We ran LAK on r²SCAN geometries on a Zn atom (bonded to 4 O at 1.91 to 1.99 Å) in amorphous InGaZnO4 of low density (4.75 g/cm³) (defect-free, quenched sample 3) (remark: such values missed their lab check; a learned potential made the glass; the sign means little, as η is near 1) and found that its ⁶⁷Zn quadrupole coupling C_Q (eQV_zz/h) is 22.2 MHz. When polar o-HfO2 co-doped on the cation sublattice with La (3.12%) and Ta (3.12%) (stress-free, one quasi-random Hf30LaTaO64 cell, single domain, axis 1 the long one and 3 along the polarization as counted from fluorite) is calculated with r²SCAN+rVV10 (remark: not checked against measurements), the elastic constant C44 is 96 GPa, the elastic constant C55 is 95 GPa and the elastic constant C66 is 136 GPa. When Al(CH3)2Cl* + ScI3* → Al(CH3)2ClI* + ScI2* on Al3Sc(111) (Al/Sc termination) is calculated with RPBE//rev-vdW-DF2 (remark: only an estimate, as no saddle converged), the energy barrier measured from the isolated adsorbed reactants is 1.56 eV. When the first intermediate in the aqueous cleavage of the Si-O bond of Si(OH)F2-OSiH3 (a cluster model of SiO2) by F⁻ (6 further explicit waters, etchant at 1 mol/L, associative path; at this point: adduct) is calculated with ωB97M-V/SMD//B3LYP-D4, the Wiberg bond order between the central Si and the leaving O is 0.65, the IAO net charge q(Si) of the central atom is 1.99 e and the intrinsic atomic orbital (IAO) charge of the departing oxygen is -1.01 e. When Te on O's site in beta-Ga2O3 (C2/m) (charge 0, on the O site with 3 Ga at 1.84 to 1.94 Å) is calculated with DFT-r2SCAN, the atoms-in-molecules (AIM) charge of one gallium atom 2.4 Å from the defect's center is 1.68 e, the average partial charge from Bader analysis of 2 gallium atoms 2.5 Å away from the defect center is 1.77 e, the average partial charge from Bader analysis of 2 oxygen atoms 2.8 Å away from the defect center is -1.30 e, the average partial charge from Bader analysis of 2 gallium atoms 2.9 Å away from the defect center is 1.89 e, the average partial charge from Bader analysis of 2 oxygen atoms 2.9 Å away from the defect center is -1.31 e and the atoms-in-molecules (AIM) charge of one oxygen atom 3.0 Å from the defect's center is -1.31 e. We ran RPBE//rev-vdW-DF2 on Ti(C6H6)2 adsorbed on the Al-terminated Al3Ti(110) surface (remark: the same calculation in rev-vdW-DF2 missed its lab check) and found that its adsorbate binding energy (negative = attractive) is 0.21 eV and its formation energy, ΔE_form, using solid Ti, CH4 gas and H2 gas as references is 14.65 eV. We ran PBE0-D3(BJ) on the gas-phase reaction Ti(tBu)(NMe2)3 → TiH(NMe2)3 + Me2C=CH2 (remark: not checked against measurements) and found that its molar enthalpy of reaction, Δ_rH_m, at 298 K is 101.5 kJ mol⁻¹ and its ΔS_rxn at 298 K and 1 bar is 181 J/(mol K). We ran transition-state theory on r²SCAN+rVV10 on the reaction O-H* + Hf(MeCp)2Me(OMe) → O-Hf(MeCp)2Me* + MeOH (Hf(MeCp)2Me(OMe) = methoxo(methyl)bis(methylcyclopentadienyl)hafnium) at a full inhibitor layer of bis(dimethylamino)dimethylsilane (bound by SiMe2(NMe2)2 + H* → SiC4H12N* + C2H7N; 2.1 per nm²) on OH-terminated amorphous SiO2 (4.1 OH nm⁻²) (1.45 nm² cell, gas at 10 Pa) (remark: not checked against measurements; one patch of a glass that a learned potential made; the slab has a lower form; with estimated vibrations) and found that its log10(net TOF / s⁻¹) at 150 °C, without competing reactions is -13.2, its log10(net TOF / s⁻¹) at 250 °C, without competing reactions is -11.8 and its log10(net TOF / s⁻¹) at 350 °C, without competing reactions is -10.8. We ran PBEsol ΔSCF on r²SCAN+rVV10 geometries on an N atom (in C2H6N; bonded to 2 C, and to Ga of the surface) of the adsorbed product of the step SiMe3(NMe2) → SiMe3* + NMe2* on bare GaN(10-10) (coverage 1.01 per nm²) (remark: its lab check passed, but had no case like this; the product may have lower forms) and found that its nitrogen 1s ionisation energy referred to the adsorbate-free surface's vacuum level after calibration against a single measured line is 402.47 eV and its N 1s CLS relative to the substrate component is 0.39 eV. We ran r²SCAN + T-matrix and Boltzmann transport on a vanadium substitutional on aluminum in α-aluminum oxide (charge -1, 3 unpaired electrons, no free-carrier scattering, 1e20 defects/cm³) (remark: this method missed its lab check on dopants that give free carriers; the defect's scattering is probably a little low; leaves out scattering by the defect's spin or reorientation) and found that its κ_L (⊥ c, 300 K) is 34.4 W/mK and its phonon thermal conductivity parallel to the c-axis at T = 300 K is 35.2 W/mK. When the (100) surface of RuSi (Pm-3m) (outer planes as cut: Ru/Si/Ru/Si at depths of 0.0/1.5/2.9/4.4 Å) is calculated with optB88-vdW//rev-vdW-DF2 (remark: not checked against measurements), the work function is 4.70 eV. When the reaction CF3C(O)2CHC(CF3)O* → hfac* + O* on Rh(211) (hfac: hexafluoroacetylacetonate) is calculated with harmonic transition-state theory on optB88-vdW//rev-vdW-DF2 (remark: the same calculation in rev-vdW-DF2 missed its lab check on barriers), the log10(k_1/s⁻¹), forward step, T = 200 °C is 10.3, the log10(k_1/s⁻¹), forward step, T = 300 °C is 11.0, the log10(k_1/s⁻¹), forward step, T = 400 °C is 11.4 and the base-10 logarithm of the per-site reverse rate constant in s⁻¹ at 300 °C and unit coverages is 2.4. We ran r²SCAN-D4//ωB97X-D3(BJ) on gaseous C2HF5 (name: pentafluoroethane) (remark: this method's mean absolute error is over its lab check's limit) and found that its IP_vert is 12.65 eV. We ran RPBE ΔSCF on r²SCAN+rVV10 geometries on a C atom (bonded to 3 H and Al, and to Ti of the surface) of intact adsorbed AlMe2Cl on clean C54 TiSi2(001) surface (coverage 0.64 per nm²) (remark: not checked against measurements; the thin slab distorts; the surface is metastable, as it has a lower form; at best metastable, as a reacted form is lower) and found that its C 1s core-level shift (CLS) referenced to C coordinated by 3 H and Al in the free AlMe2Cl molecule, aligned to the vacuum level by adding the adsorbate-free surface's work function is -2.08 eV. When one Ni atom on free-standing monolayer 1H-MoTe2 with O in place of one Te of the upper face (where it lands from above) is calculated with r²SCAN+rVV10, the Q_B(Ni) is -0.03 e, the local magnetic moment on the Ni atom from Hirshfeld partitioning is 0.00 Bohr magnetons, the total magnetic moment is 0 Bohr magnetons, the closest Ni–O distance is 2.00 Å, the closest Ni–Mo distance is 2.31 Å and the closest Ni–Te distance is 2.45 Å. When Cu on Zn's site next to N on O's site in wurtzite ZnO (P63mc) (charge 0, spin 1, about C1 symmetry, nucleus: Zn with 1 N at 1.96 Å and 3 O at 1.97 to 2.00 Å, 3.16 Å from the atom with the most spin) is calculated with r²SCAN on HSE06 geometries (remark: the isotropic part lacks core polarization), the a_iso(⁶⁷Zn) is -10.4 MHz and the ⁶⁷Zn anisotropic hyperfine constant b (A∥ = a + 2b) is 1.30 MHz.